Calculated properties

| Compound | Symmetry | Theory | G_Hill [GPa] | Young's modulus (Voigt–Reuss–Hill average) [GPa] | Elastic stiffness coefficient c11 [GPa] | Elastic stiffness coefficient c12 [GPa] | Elastic stiffness coefficient c13 [GPa] | Elastic stiffness coefficient c33 [GPa] |
|---|---|---|---|---|---|---|---|---|
| Pd2Ni2GeSi | P4mm | PET-OMat-S (machine-learned potential) | 54.13 | 146.8 | 206.4 | 160.3 | 127.7 | 295.9 |
| LaAu2Li2 | I4/mmm | MACE-MPA-0 (machine-learned potential) | 16.69 | 44.66 | 67.66 | 42.76 | 33.49 | 61.04 |